| Crystal | Symmetry | Case | Functional | Result | observed |
|---|---|---|---|---|---|
| Ni | - | - | DFT-PBEsol | density of states within about 0.2 eV of the Fermi energy 1.634 states/eV per atom; ⟨vF⟩ 2.912 10⁵ m/s; spin polarization P close to the Fermi level -79.17 %; shear modulus (VRH average) 110.5 GPa; Young's modulus (Voigt–Reuss–Hill average) 285.8 GPa; elastic constant C11 322.6 GPa | shear modulus = 76 GPa (fcc), Young's modulus = 200 GPa (annealed), C11 = 250.8 GPa (fcc, single crystal, 300 K) |
| In3GaSe3S | P3m1 | -1.2% biaxial strain in the (0001) plane | PBE+D3(BJ) | ΔE vs. the undeformed cell 2.427 meV per atom; mean in-plane stress (negative in compression) -1.073 GPa | - |
| ordered Sn0.125Si0.875 | No. 156 | +2% biaxial strain in the (0001) plane, other dimensions held | DFT-PBEsol | average nearest-neighbor distance 2.402 Å; shortest Sn nearest-neighbour distance 2.527 Å; d_max from Sn to its first coordination shell 2.607 Å | - |
| Mg3SnO4 (magnesium tin oxide) | No. 8 | - | DFT-r2SCAN | calculated electronic band gap 2.37 eV | - |
| Sr2HfPbO6 (strontium hafnium lead oxide) | No. 123 | - | DFT-PBE | V/N 15.0 Å^3/atom | - |
| CaI2 (calcium iodide) | No. 58 | - | PET-OMAD-S (machine-learned potential) | V/N 39.7 Å^3/atom | - |
| TlScS2 (thallium scandium sulfide) | No. 194 | -1% biaxial strain in the (0001) plane | DFT (LDA) | V/N 21.2 Å^3/atom | - |
| HfTaNbN3 (hafnium tantalum niobium nitride) | No. 44 | - | SevenNet-0 (machine-learned potential) | V/N 11.3 Å^3/atom | - |